## trifluoroacetylacetone (enol) adsorbed on a free monolayer of MoS2, 0.72 intact molecules per nm²
r2SCAN+rVV10 results
minimum nonbonded C(ads)···S(surf) distance: 3.36 Å